DFT results

crystal & space group & theory & color coordinate L* & color coordinate a* & CIELAB b* (+ yellow, − blue) & CIELAB chroma C* \\
\hline
HoAu3Al7 & R-3c & r2SCAN & 81 & 0.00 & 0.00 & 0.00 \\
Ag$_2$YZn$_9$ & No. 166 & r2SCAN & 83 & 1 & -4 & 4 \\
Ti2MnIr & Fm-3m & r2SCAN & 84 & -2 & -1 & 2 \\
La$_4$Pd$_3$Si & No. 25 & r2SCAN & 76 & 0.00 & 6 & 6 \\
AuNbPtTa & No. 99 & r2SCAN & 78 & -3 & 3 & 4 \\
La2Au5Al3 & Ibam & r2SCAN & 80 & 1 & 9 & 9 \\
Ir$_2$MgSr$_2$ & No. 71 & r2SCAN & 73 & 1 & 4 & 4 \\
Ga$_8$Mo$_2$W & No. 12 & r2SCAN & 77 & -1 & 0.00 & 1 \\
Ca5AuZn2 & I4/mcm & r2SCAN & 87 & 0.00 & -1 & 1 \\
Pd$_2$Pt$_9$Sb & No. 123 & r2SCAN & 85 & 1 & 3 & 4 \\
CrTiW & No. 107 & r2SCAN & 81 & 0.00 & 0.00 & 1 \\
AlCCr$_2$ & No. 160 & r2SCAN & 74 & 1 & 2 & 3 \\